Computed values

Crystal & Space group & Method & Result \\
\hline
Zr5FeZn2 & Pbam & r2SCAN & nearest neighbours (Zr–Fe) 2.49 Å; nearest neighbours (Zr–Zn) 2.84 Å \\
KPbSnBr6 & P-31c & r2SCAN+rVV10 & nearest neighbours (Sn–Br) 2.78 Å; nearest neighbours (Pb–Br) 3.02 Å; nearest neighbours (K–Br) 3.24 Å \\
CoInPaS3 & Cmcm & r2SCAN & nearest neighbours (Co–S) 2.28 Å; nearest neighbours (Pa–S) 2.68 Å; nearest neighbours (In–S) 3.17 Å \\
P2N7H12Cl & P-1 & r2SCAN+rVV10 & nearest neighbours (N–H) 1.01 Å; nearest neighbours (P–N) 1.59 Å; nearest neighbours (H–Cl) 2.23 Å \\
MnPd3Au & C2/c & r2SCAN & nearest neighbours (Mn–Pd) 2.75 Å; nearest neighbours (Pd–Au) 2.77 Å \\
Pb5CdBr12 & C2/m & r2SCAN+rVV10 & nearest neighbours (Cd–Br) 2.80 Å; nearest neighbours (Pb–Br) 3.02 Å \\
PdC10N2H10I2 & C2/m & r2SCAN+rVV10 & nearest neighbours (H–C) 1.08 Å; nearest neighbours (N–C) 1.34 Å; nearest neighbours (N–Pd) 2.02 Å; nearest neighbours (Pd–I) 2.64 Å \\
Fr2AgBiF6 & Fm-3m & r2SCAN & nearest neighbours (Bi–F) 2.26 Å; nearest neighbours (Ag–F) 2.45 Å; nearest neighbours (Fr–F) 3.33 Å \\